When PbNb2O6 (lead metaniobate) (space group R3) is calculated with HSE06@PBE, the calculated direct band gap is 4.548 eV.
We ran PBEsol on ScGaO3 (space group P63/mmc) (-2.4% biaxial strain in the (11-20) plane) and found that its calculated direct band gap is 3.240 eV.
We ran PW91 on BiLiSe2 (space group R-3m) and found that its calculated direct band gap is 0.974 eV.
When α-tin monoxide (space group P4/nmm) is calculated with rev-vdW-DF2, the calculated direct band gap is 2.042 eV. In the lab, SnO (P4/nmm) shows a smallest direct gap of 2.27 eV.
We ran GW (G0W0 from PBE) on zinc-blende ZnS (space group F-43m) (+2.4% biaxial strain in the (001) plane) and found that its calculated direct band gap is 2.943 eV. Experiment gives unstrained ZnS (zincblende, F-43m) a band gap of 3.66 eV (300 K, direct).
When Si2CN4 (space group Aea2) is calculated with PBEsol, the calculated direct band gap is 4.221 eV.
We ran HSEsol on K2Li2AsBr (space group R3m) (at 0.5 GPa) and found that its calculated direct band gap is 0.867 eV.
When ferroelectric LiTaO3 (space group R3c) (-4.5% biaxial strain in the (0001) plane, other dimensions held) is calculated with PBEsol, the calculated direct band gap is 3.995 eV. Experimentally, unstrained LiTaO3 (R3c) has a smallest direct gap of 4.9 eV (298 K).
When KPZn (space group P63/mmc) ((0001) in-plane biaxial strain of -1%) is calculated with HSE06@PBE, the calculated direct band gap is 1.677 eV.
We ran HSE06@PBE on Zn4HfSnO8 (space group P2/m) and found that its calculated direct band gap is 3.197 eV.
When Ga6S2Se3Te (space group P321) ((0001) biaxial strain, ε_∥ = -3.6%, ε_⊥ = 0) is calculated with HSE06@PBE, the calculated direct band gap is 2.131 eV.
We ran LAK on rock-salt SrS (space group Fm-3m) (+3% uniaxial strain along [001], other dimensions held) and found that its calculated direct band gap is 3.623 eV. Experimentally, unstrained SrS (NaCl structure, Fm-3m) has a smallest direct gap of 4.83 eV (2 K, at X).